Simulation summary

Calculations on GaN (P63mc) (wurtzite structure, in tension along [2-1-10], other stresses relaxed) with r²SCAN yield a length of the most stretched Ga–N bond at 26.4% tensile strain of 2.167 Å and a length of the most stretched Ga–N bond at 27.5% tensile strain of 2.175 Å.